Calculated properties

Formula & Functional & Specific isochoric heat capacity c$_{v}$ at T = 298 K [J/g·K] \\
\hline
orthorhombic CrVO$_{4}$ & r2SCAN+U & 0.629 \\